First-principles data

hybrid DFT (HSE06) predicts that the (100) surface of Rb2RuCl4Br2 [I4/mmm] (10.7 Å film) has an ionization potential of 7.07 eV.

HSE06+D3(BJ) gives an isolated sheet of VSCl [C2/m] (1 ML) (remark: doubtful: this k-mesh is coarse for a metal) an ionization potential of 6.66 eV.

hybrid DFT (HSE06) gives the (10-10) SnPb2S2Se surface [P-3m1] (t_film = 10.9 Å) an ionization potential of 4.98 eV.

DFT (PBEsol) predicts that the (010) AgScSrTe3 surface [P21/m] (t_film = 8.5 Å) has an ionization potential of 4.80 eV.

DFT (PBEsol) predicts that the (100) GaZn2NO2 surface [Cmc21] (t_film = 14.4 Å) has an ionization potential of 5.73 eV.

DFT (PBEsol) gives the (100) tricalcium dinitride surface [C2/m] (t_film = 4.9 Å) an ionization potential of 2.55 eV.

hybrid DFT (HSE06) predicts that the (11-20) lithium niobite surface [R3m] (t_film = 8.7 Å) has an ionization potential of 3.37 eV.

DFT (PBEsol) predicts that the (11-20) TlGdSe2 surface [R-3m] (t_film = 4.1 Å) has an ionization potential of 5.18 eV.

DFT (PBEsol) gives the (001) rock-salt silver monochloride surface (t_film = 10.9 Å) an ionization potential of 5.44 eV. Experiment gives AgCl (Fm-3m) an ionisation energy of 7.55 eV (UPS).

hybrid DFT (HSE06) gives the (100) Rb2N3I surface [P4/mbm] (t_film = 6.2 Å) an ionization potential of 6.03 eV.

HISS+SOC predicts that the (10-10) RhAuO2 surface [P63/mmc] (t_film = 8.0 Å) (remark: doubtful) has an ionization potential of 5.42 eV.

DFT (PBEsol) predicts that the (100) surface of In5PAs4 [Imm2] (4.3 Å film) has an ionization potential of 5.15 eV.